First-principles data

DFT-HSE06 gives CsPbSb (R3m) a calculated bandgap energy of 0.56 eV. rVV10+SOC predicts that rhombohedral Ba2LiPd (R3m) has a calculated bandgap energy of 0.00 eV. revTPSS gives rhombohedral AlCa2Pd3 (R-3m) a calculated bandgap energy of 0.00 eV. rVV10 predicts that LaH2I (R-3m) (+1.5% shear strain between [11-20] and [1-100]) has a calculated bandgap energy of 2.23 eV.